Simulation summary

## α-cristobalite SiO2(101) with 4.9 single silanols per nm², etch step (*O)3Si(CH3) + Cl(g) → (*O)3Si(CH2•) + HCl(g) (Cl• taking H), 1.63 nm² cell
HSE06-D3(BJ)//r2SCAN+rVV10 results
remark: not checked against measurements; the product is barely a minimum
desorption energy of the gaseous product: 0.33 eV

## β-Si3N4(0001) with 6.0 NH2 and 6.0 NH per nm², reaction N-H* + As(NMe2)3 → N-As(NMe2)2* + HNMe2 (first ligand exchange), 1.50 nm² cell
HSE06-D3(BJ)//r2SCAN+rVV10 with a ωB97M-V cluster correction results
remark: not checked against measurements; includes a rearrangement after desorption
desorption energy of the gaseous product: -1.28 eV